First-principles data

Q: What does HSE06 on r²SCAN geometries give for an O atom (bonded to 1 In, 1 Ga and 1 Zn; 3.40 Å from the defect) at an O vacancy (charge +2; the missing O was bonded to 1 In and 2 Ga; nearest metals In at 2.5 Å, Ga at 2.6 Å, Ga at 2.8 Å, Zn at 3.3 Å and Zn at 3.3 Å) in low-density a-InGaZnO4 (ρ = 4.75 g/cm³) (remark: such values missed their lab check; a learned potential made the glass)?
A: The ¹⁷O NMR quadrupolar coupling parameter C_Q is 6.31 MHz.